Computed values

CCSD(T)//ωB97X-D3(BJ) gives the gas-phase dissociative ionization e⁻ + ZnCl(OEt) → Zn(OEt)⁺ + Cl + 2 e⁻ (remark: not checked against measurements) a thermodynamic threshold (T = 0 K) of 12.64 eV.